Calculations on interstitial H in Mg2RuH6 (Fm-3m) with the study of a defect in HSE06 (on r²SCAN's structures) yield a defect's donor level by HSE06, below the conduction-band bottom of 0.97 eV, a defect's acceptor level by HSE06, above the valence-band top of 3.56 eV and a defect's deepest level by HSE06, from the nearer band edge of 0.97 eV.